| Crystal | Space group | System | Functional | Remark | Result | observed |
|---|---|---|---|---|---|---|
| CuH | P63mc | (10-10) in-plane biaxial strain of -1% | DFT (PBE) | - | energy relative to the unstrained structure 0.831 meV per atom; average in-plane stress (tensile positive) -1.700 GPa | - |
| Mo2S3Se | - | 2D sheet | GFN1-xTB (tight binding) | - | conduction-band effective mass 0.55 m_0 | - |
| Sr2TiZrO6 | P4/mmm | - | DFT (LDA) | doubtful: it includes the strain energy of another functional's geometry | formation energy from the elements -3.60 eV/atom | - |
| TaNbN2 | Imm2 | - | DFT (PBEsol) | - | V/N 10.7 A^3/atom | - |
| GaAlAs2 | Pmn21 | - | DFT (PBE) | - | formation energy from the elements -0.41 eV/atom | - |
| Sn3SiO8 | R-3 | - | revPBE | doubtful: it includes the strain energy of another functional's geometry | formation energy from the elements -1.48 eV/atom | - |
| Cu2FeH6 | Fm-3m | - | DFT (PBE) | - | bulk modulus 112 GPa | - |
| YSc4N5 | R-3m | - | PET-OMAD-S (machine-learned potential) | - | Voigt–Reuss–Hill shear modulus 155.4 GPa; VRH-averaged elastic modulus E 368.1 GPa; elastic stiffness constant C11 400.4 GPa; elastic stiffness constant C12 93.81 GPa; elastic stiffness constant C13 88.38 GPa; elastic stiffness constant C33 407.7 GPa | - |
| CsTlBrF2 | Imm2 | under uniaxial strain of +2% in the [001] direction | MACE-MPA-0+D3(BJ) (machine-learned potential) | - | V/N 28.1 A^3/atom | - |
| TiTaSi2 | P-6m2 | - | DFT (LDA) | without LO-TO splitting | highest optical phonon frequency at Γ 425 cm⁻¹ | - |
| MnFe2Ga | I4/mmm | (001) in-plane biaxial strain of +2.25% | DFT (PBEsol) | - | calculated energy band gap 0.00 eV | - |
| ilmenite-type CaSnO3 | - | - | RPBE | doubtful | hole effective mass mh* harmonically averaged over directions 2.496 m_0 | - |
| ZrN | P63/mmc | - | DFT (r2SCAN) | - | a 3.187 Å; c 5.488 Å; mass per unit volume 7.240 g/cm^3; average nearest-neighbor distance ⟨dNN⟩ 2.295 Å; minimum distance from Zr to its nearest neighbors 2.295 Å; longest Zr bond length in the first coordination shell 2.295 Å | ZrN (cubic, Fm-3m): density = 7.09 g/cm³ (298 K) |
| Li7HfO6 | R3 | - | DFT (r2SCAN) | - | near-Fermi-level density of states (DOS, window half-width ≈ 0.4 eV) 0.393 states/eV per atom | - |
| Ge3Si3N8 | Cc | - | PBE+D3(BJ) | - | calculated lowest direct band-gap energy E_dir 3.563 eV | - |
| GeSi3C4 | P3m1 | +1.5% biaxial strain in the (0001) plane, other dimensions held | DFT (PBE) | - | calculated energy band gap 2.01 eV | - |
| NaLiZrMoO6 | R3 | - | DFT (LDA) | - | calculated energy band gap 2.38 eV | - |
| D022 VNi3 | I4/mmm | at 16 GPa | revTPSS | - | calculated energy band gap 0.00 eV | - |
| TaMoCSn | Pmm2 | in the GeMoCSn lattice | DFT (PBEsol) | - | average nearest-neighbor distance ⟨dNN⟩ 2.153 Å; Ta-site bond length averaged over the 4 nearest neighbours 2.658 Å | - |
| WMo3S8 | Pmm2 | [100], [010] shear strain component = +5.4% | PET-OMat-S+D3(BJ) (machine-learned potential) | - | energy relative to the unstrained structure 1.813 meV per atom; shearing stress 0.533 GPa | - |
| GaAlO3 | R-3c | - | PW91 | - | formation energy from the elements -2.39 eV/atom | - |
| FeSb2 | Pnnm | - | vdW-DF | doubtful | near-Fermi-level density of states (DOS, window half-width ≈ 0.2 eV) 0.753 states/eV per atom | - |
| CuFeC2O6 | R-3 | (0001) in-plane biaxial strain of -0.75% | DFT (PBE) | - | highest spin moment of any atom 3.810 Bohr magnetons; energy relative to the unstrained structure 1.012 meV per atom; average in-plane stress (tensile positive) -1.878 GPa | - |
| CdHgZnSe3 | P3m1 | - | DFT (PBE) | - | Voigt–Reuss–Hill shear modulus 16.50 GPa; VRH-averaged elastic modulus E 44.28 GPa; elastic stiffness constant C11 70.70 GPa; elastic stiffness constant C12 34.01 GPa; elastic stiffness constant C13 31.88 GPa; elastic stiffness constant C33 83.73 GPa | - |